First-principles data

Formula	Space group	Theory	Remark	Density of states within about 0.2 eV of the Fermi level [states/eV per atom]
Hf3Pt2FeAl3	P-62m	HSE06	doubtful	0.342